Task: estimate the PBE+U result for Li2FeOF3 [P41].
Answer: heat of formation -2.70 eV per atom

Experimentally, Au (Fm-3m) at ambient pressure has a plasma energy of 9.03 eV.
Task: estimate the PBEsol result for fcc Au (at 2 GPa).
Answer: near-Fermi-level density of states (DOS, window half-width ≈ 0.2 eV) 0.281 states/eV per atom, average v_F 13.44 10⁵ m/s, directionally averaged bare plasma frequency 8.994 eV and mean ρ_0 × λ over crystal directions 8.288 10⁻¹⁶ Ω m²